According to PBEsol on r2SCAN+rVV10 geometries, an isolated slab with 8 metal-atom layers built from bulk ferroelectric Pca21 Hf₀.₅Zr₀.₅O₂ in the (101) orientation (polar axis: c, ordering: alternate Hf and Zr planes, cell area: 37 Å², adsorbed per face: 3 H₂O/cell, positive-to-negative face transfer: 1 H⁺/cell) (remark: not checked against measurements; some molecules are loosely bound and turn easily; sensitive to the arrangement of H) has a vacuum level (VL) offset of the +P face with respect to the −P face of -0.44 eV. According to r2SCAN, the H–C complex (Hᵢ–C_O) in monoclinic hafnia in P2₁/c (charge -1, at a 4-fold site of O, C1 symmetry, local vibrational mode: the 2nd highest of 2, a bend or wag of H across its bond to C) has a harmonic frequency ω of 1101 cm^-1. At the r2SCAN+rVV10 level, the band of the rock of CH3 bonded to N (the 2nd highest in wavenumber of 3 such; one mode per cell) at the reacting site after the step Ge-H* + SiMe3(NMe2) → Ge-NMe2* + SiHMe3 on H-passivated Ge(100)-2×1 surface made up of H–Ge–Ge–H dimers (cell area 1.3 nm²) (remark: not checked against measurements; this method's intensities are noisy on Si and Ge, and weak ones by twofold or more; the product may have lower forms) shows a surface-normal component of the infrared intensity per cell of 1.4 km/mol. According to r2SCAN, an O atom (bonded to 4 In; 3.27 Å from the defect) at an O vacancy holding one H (charge +1; as H on metal; the missing O was bonded to 1 In, 1 Ga and 2 Zn; nearest metals Ga at 1.9 Å, In at 2.3 Å, Zn at 2.6 Å, Zn at 3.1 Å and In at 3.6 Å) in am-InGaZnO₄ (remark: not checked against measurements; a learned potential made the glass; includes a lasting rearrangement of the glass; without the cell's charged background, about 0.2 eV higher per unit of positive charge; with the core hole its sign may differ) has an initial-state contribution to the O 1s binding energy shift from the average over O atoms in the defect-free film of 0.45 eV and an initial-state contribution to the O 1s binding energy shift, referenced to the same atom with no defect present of 0.04 eV. According to r2SCAN, SiC (silicon carbide) in F4̄3m (shear plane (111), shear direction [112̄], remaining stresses zero) has a true shear stress at a shear strain of 42% of 33.0 GPa, a true shear stress at a shear strain of 45.5% of 33.1 GPa, a true shear stress at a shear strain of 49% of 32.6 GPa and a true shear stress at a shear strain of 52.5% of 29.4 GPa. At the r2SCAN+rVV10 on rescaled rev-vdW-DF2 geometries level, N in place of one Ti atom in the top plane of the Si/Ti-terminated C54-TiSi2(131) surface (axes a < b < c, N relaxes off the site) (remark: the same calculation in rev-vdW-DF2 missed its lab check on pure metals; metastable, as the impurity lies lower away from the site) shows a substitution energy E_sub with NH₃ gas minus 3/2 H₂ as the N reservoir and solid Ti as the Ti reservoir of 1.94 eV and an energy of the impurity at this site relative to the same kind of site 4.6 Å deep (negative means more stable here) of -2.60 eV. According to r2SCAN, Si substituting for Ni at the coincidence interface of NiAl(110) with bcc Ta(110) (one solute atom per 0.70 nm², matched at 2:3 surface cells, rotated by 0°, Ta strained by 0.1% and 0.1%) (remark: not checked against measurements; an idealized interface, with no sites tried inside the Ta; a lower, rearranged form isn't counted; the solute relaxes over 1 Å off that site) has an E_seg at the most stable segregation site, relative to a substitutional site in bulk NiAl (negative if bound) of -1.21 eV. At the r2SCAN level, a W-for-Y substitution (W_Y) in cubic yttria (substitutional site 8a, coordination number 6 with O ligands, mean bond length at the site 2.28 Å) shows a shortest W–O bond length, q = +3 of 1.95 Å, a displacement of W from the lattice site in charge state +3 of 0.00 Å, a shortest W–O bond length, q = +1 of 2.07 Å, a displacement of W from the lattice site in charge state +1 of 0.00 Å, a shortest W–O bond length, q = -1 of 2.18 Å and a displacement of W from the lattice site in charge state -1 of 0.23 Å. According to ωB97X-D3(BJ), the oxidative addition reaction Ru(CO)₄ + H₂ → RuH₂(CO)₄ in the gas phase has a length of the broken H–H bond at the product geometry of 2.15 Å, a MBO of the cleaved H–H bond in the product of 0.00, a Ru-H distance in the product (new bond) of 1.63 Å, a Ru-H Mayer BO (bond formed, product) of 0.81 and a Ru Hirshfeld charge (product) of 0.17 e. According to rev-vdW-DF2, the elementary step CH₂CH* + O* → C₂H₂* + OH* on Cu(111) (remark: not checked against measurements) has a surface reaction energy ΔE, each adsorbate in its own cell of -0.54 eV. According to HSE06-D3(BJ)//r2SCAN+rVV10, the reaction SiH4(g) + NH2* → NH(SiH3)* + H2(g) (exchange with a surface group; the two bonds swap partners) at a surface Ga atom on GaN(0001) with co-adsorbed H on surrounding sites (3/4 ML H, with an H-terminated Ga neighbour, 1.05 nm² supercell) (remark: not checked against measurements; the surface rearranged as it relaxed) has a precursor-state adsorption energy before reaction (negative = bound) of -0.68 eV, an energy of the separated products relative to the separated reactants of -0.61 eV, a pre-desorption reaction energy, from separated reactants to adsorbed products of -0.87 eV and a desorption energy of the gas-phase product of 0.25 eV. At the rev-vdW-DF2 level, the reaction Al(N(CH3)2)3F* → Al(N(CH3)2)2F* + N(CH3)2* on Al/Rh-terminated RhAl(110) (remark: DFT didn't follow the whole path) shows a transition-state Al–N bond length for the bond being broken of 2.00 Å, a magnitude of the TS imaginary frequency with the slab atoms held fixed of 15 cm^-1, a net Bader charge of the adsorbate at the transition state of -0.94 e and a ZPE correction to the forward barrier of -0.04 eV.